First-principles data

r2SCAN meta-GGA predicts that P substituting for Ru at the Σ5 (210)[001] symmetric tilt grain boundary in CsCl-type RuAl (one solute atom per 1.19 nm²) (remark: not checked against measurements) has a solute binding energy at the most stable site relative to a substitutional site in bulk RuAl, negative if bound of -2.69 eV.